TlGaSSe in P6_3mc by PET-MAD-S 1.6+D3(BJ) (machine-learned potential) (remark: without LO-TO splitting) -> highest zone-center phonon frequency 292 cm-1
Fe2Pd in Cmmm by r2SCAN meta-GGA (remark: doubtful: it relaxed to a cell whose proportions differ from the given one's by over 8%; without LO-TO splitting) -> highest zone-center phonon frequency 264 cm-1
NaLiSn2F6 in R3 by HISS+SOC (remark: doubtful; without LO-TO splitting) -> highest zone-center phonon frequency 482 cm-1
Na2InAsIBr5 in P1 by DFT (PBEsol) (remark: without LO-TO splitting) -> highest zone-center phonon frequency 175 cm-1